tetragonal GeO₂ (relaxed from the Pnnm structure) was studied in MACE-MPA-0 (machine-learned potential), where its ΔE relative to the rutile structure equals 0.000 meV per atom.